Computed values

| compound | space group | case | functional | result |
|---|---|---|---|---|
| NbVTl$_6$O$_8$ | Amm2, #38 | under biaxial strain of +1.6% in the (001) plane, other dimensions fixed | GGA-PBE | ⟨d$_{NN}$⟩ 2.094 angstrom; shortest center-to-vertex distance in the Tl coordination polyhedron 2.484 angstrom; maximum first-shell Tl–neighbour separation r$_{max}$ 2.944 angstrom |
| B$_5$P$_3$As$_2$ | R3m, #160 | under biaxial strain of +3% in the (0001) plane, other dimensions fixed | r²SCAN | ⟨d$_{NN}$⟩ 2.006 angstrom; shortest center-to-vertex distance in the P coordination polyhedron 1.958 angstrom; maximum first-shell P–neighbour separation r$_{max}$ 2.050 angstrom |